{"compound": "low-density amorphous structure of InGaZnO4 at 5.24 grams per cubic centimetre", "system": "O atom (neighbours Ga at 1.86 Å (which has 3 O), In at 2.12 Å (5 O), In at 2.19 Å (5 O); 3.13 Å from the defect) at an O vacancy (charge 0; the missing O was bonded to 1 In, 1 Ga and 2 Zn; nearest metals Ga at 1.5 Å, In at 1.9 Å, Zn at 2.4 Å, Zn at 2.5 Å and Zn at 3.6 Å)", "method": "HSE06 ΔSCF on r²SCAN geometries", "remark": "not checked against measurements; a learned potential made the glass", "O 1s core-level shift (CLS) from the mean O binding energy in the pristine film [eV]": 0.13}
{"compound": "(101)-oriented α-cristobalite SiO2 with a single-silanol surface concentration of 4.9 × 10¹⁴ cm⁻²", "system": "O atom (in C6H20HfLaN3O2; bonded to Hf and La) of the adsorbed product of the step La-O-H* + Hf(NMe2)4 → La-O-Hf(NMe2)3* + HNMe2 (earlier: LaCp3 binds at O-H and loses Cp as CpH, then H2O replaces the grafted group's Cp with OH, releasing CpH (twice)), adsorption density 0.61 nm⁻²", "method": "PBEsol ΔSCF on r²SCAN+rVV10 geometries", "remark": "not checked against measurements; the product may have lower forms", "O 1s binding energy shift relative to O bonded to 2 H in gas-phase H2O [eV]": -4.91}